TaRhNiAu (space group I-4m2) by hybrid DFT (HSE06) → cell volume per atom 14.5 Å^3/atom
HfSn2PtS8 (space group C2/m) by BEEF-vdW → cell volume per atom 23.5 Å^3/atom
Mg2Zn2S3Te (space group R3m) by DFT (PBEsol) → cell volume per atom 23.0 Å^3/atom
Zr3SnO8 (space group Immm) by rigid-ion Morse (force field) → cell volume per atom 12.6 Å^3/atom